When the Cl⁻ + MoF2Cl2⁺ ion-pair channel of gas-phase MoF2Cl3 under electron impact is calculated with ωB97M-V//ωB97X-D3(BJ) (remark: not checked against measurements), the thermochemical threshold energy at 0 K is 7.76 eV.
When the gas-phase dissociative ionization e⁻ + AlMe(vinyl) → Al(vinyl)⁺ + CH3 + 2 e⁻ is calculated with PBE0-D3(BJ)//ωB97X-D3(BJ) (remark: not checked against measurements), the thermochemical threshold energy at 0 K is 9.65 eV.
We ran r²SCAN-D4//ωB97X-D3(BJ) on the gas-phase electron-impact dissociative ionization TaOCl2 + e⁻ → O⁺ + TaCl2 + 2e⁻ (remark: not checked against measurements; a ground state's spin is unsure) and found that its thermochemical threshold energy at 0 K is 21.92 eV.
When the gas-phase dissociative ionization e⁻ + Si(OtBu)3 → Si(OtBu)2⁺ + OtBu + 2 e⁻ is calculated with B2GP-PLYP-D3(BJ)//ωB97X-D3(BJ) (remark: not checked against measurements), the thermochemical threshold energy at 0 K is 10.83 eV.
When Cl⁻ production by DEA to gas-phase TiCl3(O2CH) with TiCl2(O2CH) as the neutral fragment is calculated with r²SCAN-D4//ωB97X-D3(BJ) (remark: not checked against measurements), the thermochemical threshold energy at 0 K is 0.06 eV.
We ran ωB97M-V//ωB97X-D3(BJ) on the gas-phase ion-pair formation e⁻ + SbH2(OMe) → SbH2⁻ + OCH3⁺ (rearranged) + e⁻ (remark: not checked against measurements) and found that its thermochemical threshold energy at 0 K is 8.51 eV.
When F⁻ production by DEA to gas-phase CH2FCN with CH2CN as the neutral fragment (parent molecule: fluoroacetonitrile) is calculated with PBE0-D3(BJ)//ωB97X-D3(BJ) (remark: not checked against measurements), the thermochemical threshold energy at 0 K is 0.82 eV.
When the formation of the Ta(CF3)F3⁺/F⁻ ion pair (cation rearranged) in electron collisions with free Ta(CF3)F4 molecules is calculated with PBE0-D3(BJ)//ωB97X-D3(BJ) (remark: not checked against measurements), the thermochemical threshold energy at 0 K is 9.41 eV.
We ran ωB97M-V//ωB97X-D3(BJ) on the gas-phase dissociative electron attachment e⁻ + Sn(OH)(OiPr) → Sn(OH) + OiPr⁻ (remark: not checked against measurements) and found that its thermochemical threshold energy at 0 K is 1.84 eV.
When the gas-phase dissociative ionization e⁻ + Si(OH)(OtBu)3 → Si(OtBu)3⁺ + OH + 2 e⁻ is calculated with r²SCAN-D4//ωB97X-D3(BJ) (remark: not checked against measurements), the thermochemical threshold energy at 0 K is 11.08 eV.
We ran PBE0-D3(BJ)//ωB97X-D3(BJ) on the gas-phase dissociative electron attachment e⁻ + ZnEtCl → ZnEt⁻ + Cl (remark: not checked against measurements) and found that its thermochemical threshold energy at 0 K is 3.87 eV.
We ran CCSD(T)//ωB97X-D3(BJ) on the gas-phase dissociative electron attachment e⁻ + AlCl2(SMe) → AlCl(SMe)⁻ + Cl (remark: not checked against measurements) and found that its thermochemical threshold energy at 0 K is 2.89 eV.
When the gas-phase dissociative ionization e⁻ + LaCl3(PH3) → LaCl2(PH3)⁺ + Cl + 2 e⁻ is calculated with PBE0-D3(BJ)//ωB97X-D3(BJ) (remark: not checked against measurements), the thermochemical threshold energy at 0 K is 10.71 eV.
When the gas-phase dissociative electron attachment e⁻ + Ni(MeCp)H → NiH⁻ + MeCp is calculated with ωB97M-V//ωB97X-D3(BJ) (remark: not checked against measurements; a ground state's spin is unsure), the thermochemical threshold energy at 0 K is 2.30 eV.
We ran ωB97M-V//ωB97X-D3(BJ) on the gas-phase dissociative ionization e⁻ + PtOF2 → PtF2 + O⁺ + 2 e⁻ (remark: not checked against measurements) and found that its thermochemical threshold energy at 0 K is 16.04 eV.
When the reaction C2F5CH2OH(g) + e⁻ → CF3CF2CHOH⁻(g, rearranged) + H(g) (parent molecule: 2,2,3,3,3-pentafluoro-1-propanol) is calculated with B2GP-PLYP-D3(BJ)//ωB97X-D3(BJ) (remark: not checked against measurements), the thermochemical threshold energy at 0 K is 0.27 eV.